Calculated properties

| compound | space group | case | functional | remark | result |
|---|---|---|---|---|---|
| L12 Ni3Cu | - | - | PBEsol | - | mean carrier speed at the Fermi energy 2.673 10⁵ m/s; Hill-averaged shear modulus GH 91.22 GPa; Young's modulus E in the Hill approximation 239.2 GPa; elastic stiffness constant C11 280.4 GPa; elastic stiffness constant C12 176.3 GPa; elastic stiffness constant C44 132.8 GPa |
| Hg3Zr | Pm-3m, no. 221 | - | vdW-DF-cx | doubtful | mean carrier speed at the Fermi energy 3.793 10⁵ m/s |
| simple cubic Bi | Pm-3m, no. 221 | - | PBEsol | doubtful | mean carrier speed at the Fermi energy 17.06 10⁵ m/s |
| FePt3 | Pm-3m, no. 221 | on the lattice of Ni3Fe | LDA | doubtful | mean carrier speed at the Fermi energy 3.594 10⁵ m/s; degree of spin polarisation around EF -9.90 % |